DFT results

According to r2SCAN, La$_6$In$_2$NO (Fm$\bar{3}$m, No. 225) has a density of states within about 0.4 eV of the Fermi level of 0.523 states/eV per atom.